Crystal, Space group, System, Method, Remark, Result
Fe₈MnNi₃, "Pmmm, No. 47", -, LDA, -, electronic density of states near the Fermi level (within about 0.4 eV) 1.321 states/eV per atom; spin polarisation of the electronic states near the Fermi level -22.85 %; maximum site-projected spin moment 2.661 μ_B
Co₃FeN, "Pm3̄m, No. 221", "ε_[110] = +1.2%, uniaxial", PET-OMat-S (machine-learned potential), -, volume per atom 10.4 Å^3/atom
Fe₃Mn₃Pt₂, "R3̄m, No. 166", P = 4.5 GPa, PET-OMat-S (machine-learned potential), not the ground state, volume per atom 13.0 Å^3/atom
V₃Zn, "Pm3̄m, No. 221", -, WC, -, calculated VBM–CBM gap 0.00 eV
MgSc5Cu3Ni3, Imm2, -, PBEsol, -, heat of formation -0.34 eV per atom
PbZrO3, Amm2, +3% shear strain between [100] and [010], mBJ, -, electron effective mass 0.42 m0
GaInSTe, "Ima2, No. 46", -, r²SCAN, -, volume per atom 28.2 Å^3/atom
Ni₇V, "Fm3̄m, No. 225", -, PBEsol+DMFT, -, largest screened d-shell local moment in the paramagnetic phase 0.344 μ_B; instantaneous d-shell moment (maximum over sites) 1.941 μ_B; mass enhancement m*/m 1.855
H₂O₄U, "Cmce, No. 64", -, PBEsol+U+SOC, doubtful, electron effective mass 7.57 m0
Au₂InZr₃, "P4/mmm, No. 123", "ε_[001] = +1%, uniaxial", r²SCAN, doubtful, elastic strain energy 0.786 meV atom⁻¹
SiH2Br2, C2/c, -, LDA, -, volume per atom 19.1 Å^3/atom
NbSnTe4, -, sheet, PBEsol, -, electronic density of states near the Fermi level (within about 0.2 eV) 0.564 states/eV per atom